Calculated properties

[DFT-HSE06] rutile tin(IV) oxide, N(O), charge +2, spin 1/2, about C1 symmetry, nucleus: Sn with 5 O at 1.94 to 2.44 Å and 1 N at 2.06 Å, 2.06 Å from the atom with the most spin (remark: this charge is never the stable one; the isotropic part lacks core polarization): smallest-magnitude principal value of the ¹¹⁹Sn hyperfine tensor = 326 MHz, principal ¹¹⁹Sn hyperfine coupling constant of intermediate magnitude = 331 MHz, tin-119 hyperfine tensor eigenvalue with the largest absolute value = 342 MHz